First-principles data

Crystal, Method, Remark, "Interlayer mass-transport rate per path, hopping mechanism, downward, at 25 °C [s⁻¹]", "Interlayer mass-transport rate per path, hopping mechanism, downward, at 100 °C [s⁻¹]", "Interlayer mass-transport rate per path, hopping mechanism, downward, at 250 °C [s⁻¹]", "Interlayer mass-transport rate per path, hopping mechanism, downward, at 400 °C [s⁻¹]"
one Pd adatom at the triangular-microfaceted B step of the Ti(0001) surface, transition-state theory on RPBE with PBEsol's prefactor, the same calculation in r2SCAN+rVV10 missed its lab check on barriers, 1.2e-07, 0.00085, 21, 5600
one Mg adatom at the triangular-microfaceted B step of the Ru(0001) surface, transition-state theory on RPBE with PBEsol's prefactor, the same calculation in r2SCAN+rVV10 missed its lab check on barriers, 1100, 82000, 1.2e+07, 1.8e+08
"Cu/Au(100), single adatom at a close-packed step", transition-state theory on r2SCAN+rVV10, this method missed its lab check on barriers, 1.2e-05, 0.040, 420, 71000
Bi monomer at an A step (square microfacet) on Co(0001), transition-state theory on r2SCAN+rVV10 with RPBE's prefactor, this method missed its lab check on barriers, 0.50, 140, 86000, 3e+06